Calculated properties

We ran r²SCAN on the C_N–H_i pair in β-Si3N4 (charge 0, Cs symmetry, local vibrational mode: the highest of 2, mainly a stretch of C-H) and found that its anharmonic fundamental wavenumber without mode coupling is 2806 cm^-1, its first-overtone band position including anharmonicity is 5488 cm^-1, its anharmonic fundamental ν_01 after H → D isotopic substitution is 2079 cm^-1, its anharmonic isotopic frequency ratio ν_H/ν_D is 1.350 and its (ν_anh − ν_harm)/ν_harm is -4.2 %. When an isolated N⁰–K⁰ atom pair (lowest-energy state found, classical scattering from the repulsive branch, K incident on N at rest, as a function of laboratory energy) is calculated with scalar-relativistic r2SCAN (remark: not checked against measurements), the nuclear stopping cross section at 379 eV is 298 eV Å², the nuclear stopping cross section at 1137 eV is 519 eV Å², the nuclear stopping cross section at 3791 eV is 735 eV Å² and the nuclear stopping cross section at 11374 eV is 866 eV Å². When a Ga atom (bonded to 4 O; 2.83 Å from the defect) at an O vacancy (charge 0; the missing O was bonded to 3 Ga; nearest metals Ga at 1.4 Å, Ga at 1.6 Å, Ga at 2.1 Å, Ga at 2.8 Å and Ga at 3.4 Å) in amorphous In-Ga-Zn oxide (In:Ga:Zn = 1:4:1) is calculated with r²SCAN (remark: not checked against measurements; a learned potential made the glass; with the core hole its sign may differ), the initial-state Ga 1s core-level binding energy shift relative to the Ga average in the defect-free film is -0.30 eV and the ΔE_B(Ga 1s, initial state) with respect to the same site in the defect-free cell is 0.05 eV. We ran PBE0-D3(BJ) on the gas-phase reaction InH2(NEtMe) → InH3 + MeN=CHMe (remark: not checked against measurements) and found that its ΔH_rxn at 298 K is 98.4 kJ mol⁻¹ and its reaction entropy at a temperature of 298 K and a pressure of 1 bar is 153 J/(mol K). When an isolated pair of neutral Ca and Au atoms (lowest electronic state found, relative to the separate atoms) is calculated with scalar-relativistic MP2 (remark: not checked against measurements), the pair potential V(r) at r = 1.1 Å is 101.1 eV, the pair potential V(r) at r = 1.2 Å is 65.37 eV, the pair potential V(r) at r = 1.3 Å is 42.37 eV, the pair potential V(r) at r = 1.4 Å is 27.45 eV, the pair potential V(r) at r = 1.5 Å is 17.74 eV and the pair potential V(r) at r = 1.6 Å is 11.13 eV. When oxygen vacancy in amorphous Ga–Zn–O (Ga:Zn = 5:1) (174-atom model no. 6) is calculated with r2SCAN + transition-state theory (remark: a learned potential made the glass; not checked against measurements), the common logarithm of the defect's effective diffusion coefficient in cm² s⁻¹, 100 °C, E_F = E_C, trapping at charge 0 included is -27.9, the common logarithm of the defect's effective diffusion coefficient in cm² s⁻¹, 200 °C, E_F = E_C, trapping at charge 0 included is -21.9, the common logarithm of the defect's effective diffusion coefficient in cm² s⁻¹, 300 °C, E_F = E_C, trapping at charge 0 included is -18.1 and the common logarithm of the defect's effective diffusion coefficient in cm² s⁻¹, 400 °C, E_F = E_C, trapping at charge 0 included is -15.4. When the point defect C_O in monoclinic HfO2 (charge -1, spin 1/2, on the O site with 4 Hf at a mean 2.20 Å, about C1 symmetry, nucleus: Hf with 6 O at 2.04 to 2.27 Å and 1 C at 2.27 Å, 2.27 Å from the atom with the most spin) is calculated with HSE (remark: this charge is never the stable one), the local spin population from Voronoi analysis is 0.093 electrons, the l = 0 projected spin population in the atom's PAW sphere is 0.004 electrons, the PAW-sphere p spin population of the atom is 0.010 electrons and the integrated d spin density inside the atomic PAW sphere is 0.074 electrons. We ran r²SCAN on interstitial F at the Σ5 (310)[001] symmetric tilt grain boundary in fluorite CoSi2 (one solute atom per 0.89 nm²) (remark: not checked against measurements; the fracture surfaces are metastable; the host has moments that may be an artifact) and found that its change in Griffith work of interfacial separation per solute atom (Rice-Wang, negative if embrittling), solute at the energetically preferred site on either fracture surface is -2.28 eV, its Δ(2γ_int), solute at its most stable site on either fracture surface is -0.41 J/m^2 and its segregation energy at the free surface for the solute in its preferred site on either fracture surface, zero at an interstitial site in bulk CoSi2 (negative = segregates) is -4.97 eV. When the gas-phase reaction Si(nPr)(OMe)3 → SiH(nPr)(OMe)2 + HCHO is calculated with transition-state theory on ωB97M(2)//PBE0-D3(BJ) (remark: not checked against measurements), the log10 k∞ (s⁻¹) at 200 °C is -21.8, the log10 k∞ (s⁻¹) at 300 °C is -15.7 and the log10 k∞ (s⁻¹) at 400 °C is -11.5. When near-interfacial V_O defect with one N atom added, a-HfO2 on a-InGaZn4O7 (2.7 Å into the a-InGaZn4O7 from interface 1) is calculated with HSE (remark: one site in one model; the glass itself may hold the carrier; includes a wider rearrangement of the stack; this method missed its lab check), the (+2/0) charge transition level above the VBM of amorphous InGaZn4O7 is 1.83 eV. When the oxidation of the Si–Si bond in the silicon cluster model Si(OH)3-SiH3 by HO2⁻ in aqueous solution (stepwise oxidation mechanism, 3 additional explicit waters, etchant concentration 1 mol/L) is calculated with LC-ωPBE-D3(BJ)/SMD//B3LYP-D4 (remark: this method missed its lab check; the change with temperature is unreliable), the log10 of the reaction rate per bond in 1/s from the Eyring equation at 80 °C with 1 M etchant is 4.5. We ran r2SCAN+rVV10 on a single Cu atom on unsupported monolayer hexagonal BN with a six-atom ring hole passivated by 6 H, one per rim atom (transition state for permeation through the layer) and found that its distance from the sheet's mid-plane is 0.24 angstrom, its Bader charge on the Cu atom is 0.11 e, its Hirshfeld magnetic moment of Cu is 0.46 μB, its net magnetic moment (spin) is 1 μB, its minimum Cu–H separation is 1.88 angstrom and its deformation energy, E_def, of the 2D sheet is 0.24 eV. When a Ga atom (neighbours O at 1.85, 1.86, 1.86 and 1.91 Å; nearest metal In at 3.12 Å; 4.57 Å from the defect) at an O vacancy (charge +1; the missing O was bonded to 2 In and 2 Zn; nearest metals In at 2.0 Å, Zn at 2.1 Å, Zn at 2.3 Å, In at 2.8 Å and Zn at 3.2 Å) in amorphous In-Ga-Zn oxide (In:Ga:Zn = 1:3:2) is calculated with LAK on r2SCAN geometries (remark: a learned potential made the glass; this form is never the stable one in HSE06), the site-projected s spin magnetisation (PAW sphere) is 0.007 electrons, the atomic p spin population (PAW sphere) is 0.007 electrons and the d contribution to the atomic spin moment inside the PAW sphere is 0.001 electrons. When metal–ligand bond scission in the adsorbed Mo(acac)3 precursor giving surface-bound Mo(acac)2 and acac species on Mo(110) (acac: acetylacetonate) is calculated with RPBE//rev-vdW-DF2 (remark: the barrier may be too low, as DFT didn't follow the whole path; an earlier saddle may be higher), the activation barrier relative to the adsorbed reactant is 1.58 eV and the transition-state energy relative to the gas-phase reactant is -0.41 eV. When NiCaGe (P4/nmm) (r2SCAN-relaxed structure) is calculated with LAK + Boltzmann transport with a constant relaxation time (remark: the same calculation in r2SCAN missed its lab check on Hall coefficients for a constant mean free path; so anisotropic that a polycrystal's value can lie far from the mean), the normal Hall coefficient at 295 K (low field along a, negative for n-type conduction) is 2.04 ×10⁻¹⁰ m³/C, the initial slope dρ_H/dB of the ordinary Hall resistivity at 295 K for B ∥ c (negative if electron-like) is 1.97 ×10⁻¹⁰ m³/C and the 295 K ordinary Hall coeff. (low field, avg. over directions, − for electrons, + for holes) is 2.02 ×10⁻¹⁰ m³/C. When SiBr2N(CH3)2* dissociation to SiBrN(CH3)2* + Br* over Si-terminated TiSi(210) (lattice constants b < c < a) is calculated with RPBE//rev-vdW-DF2, the activation barrier relative to the adsorbed reactant is 0.00 eV.